formula	space group	case	method	remark	result
tetragonal cobalt distannide	I4/mcm	-	DFT (LDA)	-	N(E) within ~0.4 eV of E<sub>F</sub> 0.568 states/eV per atom
AsTe	Fm-3m	-	DFT (r2SCAN)	-	N(E) within ~0.4 eV of E<sub>F</sub> 0.476 states/eV per atom
rhombohedral PtAuAg<sub>2</sub>	R-3m	m/n superlattice, m = 1, n = 1	MS2	-	volume 16 Å^3/atom
tetragonal zinc selenogallate	P-42m	-	hybrid DFT (HSE06)	-	formation energy per atom -0.8 eV/atom
monoclinic Zr<sub>2</sub>Fe<sub>7</sub>	C2/m	-	DFT-PBEsol	-	unit-cell parameter a 4.768 Å; b lattice parameter 8.263 Å; c-axis length 6.203 Å; ρ<sub>calc</sub> 8.055 g/cm³; nearest-neighbor distance averaged over all atoms 2.499 Å; conventional unit cell angle β 104.7 degrees
HfIn3	I4/mmm	-	PET-OMat-S (machine-learned potential)	-	formation energy per atom -0.1 eV/atom
orthorhombic IrCo<sub>3</sub>	Imm2	-	DFT-PBEsol	-	magnetization M 1.3 μ_B/atom
rhombohedral NbWS<sub>4</sub>	R-3m	m/n superlattice, m = 1, n = 1	rev-vdW-DF2	-	N(E) within ~0.4 eV of E<sub>F</sub> 0.449 states/eV per atom
tetragonal Hf<sub>2</sub>Zr<sub>2</sub>CN<sub>2</sub>	I-4m2	m/n superlattice, m = 1, n = 1	LDA+SOC	doubtful: it includes the strain energy of another functional's geometry	formation energy per atom -1.5 eV/atom
trigonal Ni<sub>4</sub>CuAu	P-3m1	m/n superlattice, m = 2, n = 2	SevenNet-l3i5 (machine-learned potential)	-	volume 13 Å^3/atom
L12 Pt<sub>3</sub>Sn	Pm-3m	-	DFT-PBEsol	-	computed VBM–CBM gap 0.0 eV
Hf2CuPd	P4mm	1 + 1 superlattice	hybrid DFT (HSE06)	-	formation energy per atom -0.5 eV/atom